crystal  system  method  remark  final-state (screening) part of the Zn 2p3/2 shift (relative to the substrate's own line) [eV]
(0001) face of wurtzite-structure ZnO after hydroxylation, carrying 5.6 OH bridges per nm²  surface Zn atom (bonded to 3 O, and to O of the adsorbate; 1.3 Å below the adsorbate-free surface's top heavy atom) beside intact adsorbed H2O, coverage 0.92 per nm²  r2SCAN ΔSCF on r2SCAN+rVV10 geometries  the slab has an unscreened polarization field; a bond of the surface opens  0.26